First-principles data

We ran PBE on Fe3NiSb3As5 (space group Pm) and found that its length of lattice vector a is 5.441 Å, its unit cell dimension b is 3.113 Å, its lattice constant c is 12.39 Å, its volumetric mass density is 7.647 g cm⁻³, its mean NN distance is 2.412 Å and its angle β between the conventional lattice vectors a and c is 90.77 °.
We ran PET-OMat-S (machine-learned potential) on the yttrium scandium aluminum nitride YScAlN3 (space group No. 156) and found that its bulk modulus B is 186 GPa.
We ran PBE on the cadmium mercury telluride Cd5HgTe6 (space group No. 12) and found that its volume per atom is 30.2 Å³ per atom.
We ran PBEsol on chalcopyrite magnesium silicon phosphide and found that its energy relative to the Pna21 phase is -2.41 meV/atom.
When the yttrium gallium nitride YGa2N3 (space group No. 71) is calculated with PET-OMAD-S (machine-learned potential) (remark: without LO-TO splitting), the ω_max(Γ) is 565 cm⁻¹.
We ran r2SCAN+D3(BJ) on the niobium molybdenum tantalum sulfide NbMo2TaS8 (space group No. 187) (under 4 GPa pressure) and found that its volume per atom is 17.5 Å³ per atom.
When the titanium tantalum niobium carbide TiTa3NbC5 (space group No. 160) (uniaxial strain ∥ [0001]: -3%, transverse dimensions constant) is calculated with PBEsol, the mean NN distance is 2.180 Å, the minimum first-shell coordination distance d_min of Nb is 2.199 Å and the maximum distance from Nb to its first-shell neighbors is 2.208 Å.
We ran PBE on Mo (space group Fm-3m) and found that its mean density of states in a window of roughly ±0.2 eV centred on E_F is 1.276 states/eV per atom and its average band velocity magnitude at E_F is 5.357 10⁵ m/s.